formula; space group; system; functional; remark; result
Cu₃AsS₄; No. 215; arsenic-site cobalt (Co_As), sublattice concentration 1/4; PBEsol+DMFT; -; "long-time d-shell moment in the paramagnet (maximum over sites) 0.601 Bohr magnetons; instantaneous d-shell moment (maximum over sites) 1.624 Bohr magnetons"
Sr₂FeNiO₆; No. 225; neutral iron on the nickel site (Fe_Ni), 40 atoms/cell; DFT (PBEsol); doubtful; "D(E) averaged from about 0.4 eV below to about 0.4 eV above EF 0.378 states/eV per atom; spin polarization ratio near the Fermi energy -21.98 %; total magnetic moment per cell 19.27 Bohr magnetons"
Ag₂Cu₃Al₈; No. 65; neutral silver on the copper site (Ag_Cu) (14-fold site), 26 atoms/cell; r²SCAN+rVV10; -; D(E) averaged from about 0.4 eV below to about 0.4 eV above EF 0.234 states/eV per atom
La₂Mo₂O₇; No. 141; -; mTASK; -; "D(E) averaged from about 0.4 eV below to about 0.4 eV above EF 0.200 states/eV per atom; spin polarization ratio near the Fermi energy 100 %; highest spin magnetic moment among all atomic sites 1.946 Bohr magnetons"
Ta₂RuNiSi₂ (112̄0); No. 160; 8.1 Å thick film; SCAN+rVV10; -; electron affinity (EA) 4.44 eV
ZrTiAg; P4/nmm; (101) surface, 9.7 Å film; DFT (LDA); -; electron work function 4.05 eV
La₂Pt₂Au; No. 127; neutral lanthanum monovacancy (V_La), 30 atoms per supercell, pure elements as reference; r²SCAN+SOC; doubtful: it includes the strain energy of another functional's geometry; defect formation enthalpy ΔHf 4.06 eV
ZrRhAs (010); No. 62; 7.8 Å thick film; hybrid DFT (HSE06); -; electron work function 4.27 eV
GaAlO₃; No. 8; neutral aluminum monovacancy (V_Al) (site 3 of 3), 30 atoms per supercell, pure elements as reference; DFT (r2SCAN); -; defect formation enthalpy ΔHf 12.31 eV
CaLa4Au5; P4/mmm; (110) surface, 10.4 Å film; DFT (r2SCAN); -; surface energy σ 0.76 J/m^2
Ti₂TaIr (110); No. 123; 4.4 Å thick film; DFT (PBEsol); -; computed bandgap 0.00 eV
Y2Ir3Rh; R-3m; -; DFT (PBEsol); -; formation energy -0.78 eV atom⁻¹